YPd4 (Imma) was studied in phonons alone in r²SCAN, at 300 K, where its electron mean free path at room temperature equals 13.1 nm.
Within phonons alone in r²SCAN, at 300 K, Ti3N (R-3c) is found to have an electron mean free path at room temperature of 2.0 nm and an intrinsic (phonon-limited) resistivity ρ at room temperature of 80.97 μΩ cm.
Within phonons alone in r²SCAN, at 300 K, A15 V3As (Pm-3n) is found to have an electron mean free path at room temperature of 3.7 nm and an intrinsic (phonon-limited) resistivity ρ at room temperature of 75.23 μΩ cm.
Within phonons alone in PBEsol, at 300 K, BaRh5As3 (Cmcm) is found to have an electron mean free path at room temperature of 3.7 nm.
RhV8 (R-3, no. 148) was studied in phonons alone in PBEsol, at 300 K, where its electron mean free path at room temperature equals 4.0 nm.
WZr2Si2 (P4/mbm, no. 127) was studied in the Boltzmann equation for a metal (on r²SCAN's electron-phonon coupling, with PBEsol's spin-orbit correction), where its electron mean free path at room temperature equals 8.0 nm, its intrinsic (phonon-limited) resistivity ρ at room temperature equals 57.73 μΩ cm, its electrical resistivity of a square nanowire 8 nm wide at room temperature (r2SCAN, with any SOC correction) equals 109.4 μΩ cm, its Drude momentum relaxation time of electrons at room temperature in r2SCAN, with any spin-orbit coupling correction included equals 19.9 fs, its ρ_max/ρ_min over directions (r2SCAN, SOC-corrected where applicable) equals 1.22 and its lowest principal value of ρ_e-ph at room temperature from r2SCAN with any correction for spin-orbit interaction equals 54.27 μΩ cm.
Within phonons alone in PBEsol, at 300 K, Zr3YN4 (Cmmm, no. 65) is found to have an electron mean free path at room temperature of 6.8 nm.
TaLaSi3 (P63/mmc, no. 194) was studied in the Boltzmann equation for a metal (on r²SCAN's electron-phonon coupling, with PBEsol's spin-orbit correction), where its electron mean free path at room temperature equals 5.4 nm, its intrinsic (phonon-limited) resistivity ρ at room temperature equals 52.71 μΩ cm, its electrical resistivity of a square nanowire 8 nm wide at room temperature (r2SCAN, with any SOC correction) equals 62.1 μΩ cm, its Drude momentum relaxation time of electrons at room temperature in r2SCAN, with any spin-orbit coupling correction included equals 10.2 fs, its ρ_max/ρ_min over directions (r2SCAN, SOC-corrected where applicable) equals 1.59 and its lowest principal value of ρ_e-ph at room temperature from r2SCAN with any correction for spin-orbit interaction equals 39.73 μΩ cm.